Simulation summary

crystal, case, functional, remark, Ta 4f7/2 CLS relative to the substrate component [eV]
"bare cubic TaN(100), distorted", "surface Ta atom (bonded to 5 N, and to O of the adsorbate; 0.7 Å below the adsorbate-free surface's top heavy atom; one of 2 alike) beside intact adsorbed hexafluoroacetylacetone (enol), coverage 0.65 per nm²", PBEsol ΔSCF on r²SCAN+rVV10 geometries, "its lab check passed, but had no case like this; the thin slab distorts; the surface is metastable, as it has a lower form; the slab is probably too thin, so it may be 0.4 eV off", 0.00